Task: estimate the vdW-DF-C09 result for GaHgTiMg (#47).
Answer: enthalpy of formation -0.3 eV per atom